First-principles data

* orthorhombic Ge3Ru2, interstitial hydrogen: r²SCAN with HSE06 band edges (0/+1) charge transition level above the VBM 0.86 eV, (0/+1) charge transition level below the CBM 0.01 eV